{"formula": "CdO6Sc2Sn", "sg": "R3", "case": "[0001] axis strained uniaxially by +0.5%", "xc": "r²SCANh", "calculated E_g [eV]": 4.09}
{"formula": "AlNi5", "sg": "Pmmn", "xc": "EAM (force field)", "Hill shear modulus [GPa]": 60.43, "VRH-averaged elastic modulus E [GPa]": 158.6, "isotropic Poisson ratio (VRH)": 0.312, "aggregate compressional wave velocity V_P [km s⁻¹]": 5.381, "transverse elastic wave velocity in the polycrystal [km s⁻¹]": 2.813, "Θ_D (elastic) [K]": 413.7}